Computed values

## monoclinic MgCoZn<sub>12</sub> [C2/m]
HSE06 results
electronic density of states near the Fermi level (within about 0.4 eV): 0.218 states/eV per atom

## tetragonal Mg<sub>2</sub>In<sub>9</sub>Bi [P4/mmm], Ca atom occupying a Mg lattice site, 1 in every 4 substituted
vdW-DF2 results
electronic density of states near the Fermi level (within about 0.4 eV): 0.445 states/eV per atom

## TaMo3Se6Te2 [P1], neutral Mo vacancy (site 3 of 3), 24-atom cell
SG4 results
electronic density of states near the Fermi level (within about 0.4 eV): 0.517 states/eV per atom

## monoclinic Y<sub>6</sub>AsP<sub>4</sub>Bi [C2/m]
r²SCAN results
electronic density of states near the Fermi level (within about 0.4 eV): 0.106 states/eV per atom
ΔE<sub>mix</sub> vs. C2/m Y<sub>6</sub>As<sub>5</sub>Bi and C2/m Y<sub>6</sub>P<sub>5</sub>Bi: 3.246 meV per atom

## tetragonal WFe<sub>2</sub>Ni [I-4m2]
r²SCAN results
electronic density of states near the Fermi level (within about 0.4 eV): 0.674 states/eV per atom
degree of spin polarisation around E<sub>F</sub>: -36.57 %
max. atomic spin moment m<sub>s</sub>: 2.347 Bohr magnetons

## tetragonal CoPdSi [P4/nmm], neutral Si antisite on the Pd site, supercell of 24 atoms
r²SCAN results
electronic density of states near the Fermi level (within about 0.4 eV): 0.585 states/eV per atom

## Nb7WCo16 [P-43m]
HISS results
electronic density of states near the Fermi level (within about 0.4 eV): 0.677 states/eV per atom

## trigonal YZr<sub>2</sub>N<sub>3</sub> [P-3m1], Sc atom occupying a Zr lattice site, 1 in every 8 substituted
r²SCAN results
electronic density of states near the Fermi level (within about 0.4 eV): 0.258 states/eV per atom

## orthorhombic TaCo<sub>6</sub>Al<sub>5</sub> [Cmmm]
PBEsol results
electronic density of states near the Fermi level (within about 0.4 eV): 0.566 states/eV per atom
degree of spin polarisation around E<sub>F</sub>: 21.60 %
shear modulus (VRH average): 95.78 GPa
polycrystalline Young's modulus (Hill): 247.4 GPa
max. atomic spin moment m<sub>s</sub>: 0.427 Bohr magnetons
Poisson's ratio ν<sub>H</sub> in the Hill approximation: 0.291

## trigonal TaNbC [P3m1], vanadium atom occupying a Nb lattice site, x_V = 11.1%
MVS results
electronic density of states near the Fermi level (within about 0.4 eV): 0.272 states/eV per atom

## Ca2BiO4 [Fd-3m], neutral Ca vacancy, 56-atom cell
r²SCAN results
electronic density of states near the Fermi level (within about 0.4 eV): 0.294 states/eV per atom

## triclinic Cu<sub>2</sub>C<sub>3</sub>S<sub>3</sub> [P-1], Ru atom occupying a Cu lattice site (site 1 of 3), 1 in every 8 substituted
N12 results
electronic density of states near the Fermi level (within about 0.4 eV): 0.280 states/eV per atom
degree of spin polarisation around E<sub>F</sub>: -4.33 %
total magnetic moment per cell: 1.071 Bohr magnetons
max. atomic spin moment m<sub>s</sub>: 0.723 Bohr magnetons

## BaInAuGe2 [I4mm], neutral Au vacancy, 25-atom cell
r2SCAN+SOC results
electronic density of states near the Fermi level (within about 0.4 eV): 0.377 states/eV per atom

## tetragonal Hf<sub>2</sub>Ti<sub>3</sub>CN<sub>4</sub> [I4mm], Zr atom occupying a Hf lattice site (next to 1 C and 5 N), x_Zr = 10%
r²SCAN results
electronic density of states near the Fermi level (within about 0.4 eV): 0.358 states/eV per atom

## rhombohedral Sc<sub>4</sub>Pt<sub>2</sub>PdAg [R-3m]
BEEF-vdW results
electronic density of states near the Fermi level (within about 0.4 eV): 0.760 states/eV per atom

## Ba4Sn2Bi5 [P2/m]
WC results
electronic density of states near the Fermi level (within about 0.4 eV): 0.503 states/eV per atom

## orthorhombic molybdenum diphosphide (MoP<sub>2</sub>) [Cmc2<sub>1</sub>]
r2SCAN+SOC results
electronic density of states near the Fermi level (within about 0.4 eV): 0.167 states/eV per atom

## tetragonal VFe<sub>4</sub>Al<sub>3</sub> [P4/mmm], neutral Fe vacancy defect (8-fold site), supercell of 32 atoms
r²SCAN results
remark: doubtful
electronic density of states near the Fermi level (within about 0.4 eV): 0.454 states/eV per atom
degree of spin polarisation around E<sub>F</sub>: -25.17 %
total magnetic moment per cell: 5.595 Bohr magnetons
max. atomic spin moment m<sub>s</sub>: 2.184 Bohr magnetons

## orthorhombic tantalum diselenide (TaSe<sub>2</sub>) [Cmcm]
mBEEF results
electronic density of states near the Fermi level (within about 0.4 eV): 0.634 states/eV per atom

## orthorhombic Ta<sub>3</sub>W<sub>3</sub>Mo<sub>2</sub> [Amm2], Bi atom occupying a Ta lattice site (next to 2 Mo, 2 Ta and 4 W), 1 in every 12 substituted
PBEsol results
electronic density of states near the Fermi level (within about 0.4 eV): 0.579 states/eV per atom

## hexagonal ordered Hf<sub>2</sub>Se<sub>0.5</sub>S<sub>0.5</sub> [P-6m2], Cl atom occupying a S lattice site, 1 in every 4 substituted
LDA results
electronic density of states near the Fermi level (within about 0.4 eV): 0.555 states/eV per atom

## cubic PuIr<sub>2</sub> [Fd-3m], Zr atom occupying a Pu lattice site, 1 in every 8 substituted
PBEsol results
electronic density of states near the Fermi level (within about 0.4 eV): 2.000 states/eV per atom
degree of spin polarisation around E<sub>F</sub>: 67.47 %
total magnetic moment per cell: 33.67 Bohr magnetons
max. atomic spin moment m<sub>s</sub>: 4.745 Bohr magnetons

## tetragonal Fe<sub>2</sub>MnGeN [I4/mcm]
r²SCAN results
electronic density of states near the Fermi level (within about 0.4 eV): 0.897 states/eV per atom
degree of spin polarisation around E<sub>F</sub>: -40.77 %
max. atomic spin moment m<sub>s</sub>: 2.686 Bohr magnetons

## rhombohedral MoIr<sub>3</sub>O<sub>8</sub> [R-3], neutral O vacancy defect (next to 2 Ir and 1 Mo), supercell of 24 atoms
revTPSS results
electronic density of states near the Fermi level (within about 0.4 eV): 0.395 states/eV per atom